Computed values

At the LDA+U level, Cu2CoIrS4 (Pm) shows an energy of mixing from CuIrS2 and CuCoS2 in the P21/m structure of 12.73 meV/atom.